crystal  space group  case  method  result
orthorhombic cadmium diphosphide  -  -  PET-OMat-S (machine-learned potential)  lowest optical phonon at the zone centre (negative if imaginary) 56.79 cm⁻¹
ReNbS₂Se₂  P-6m2  -3% biaxial strain in the (0001) plane  LDA  density of states within about 0.2 eV of the Fermi level 0.805 states/eV per atom